Calculated properties

SnGe (P63/mmc, hexagonal) by DFT-r2SCAN → mass density 6.591 g/cm^3, average distance from each atom to its closest neighbor 2.890 Å, unit-cell edge length a 4.019 Å, c-axis lattice parameter 6.894 Å, shortest Sn–X distance (X any atom) 2.890 Å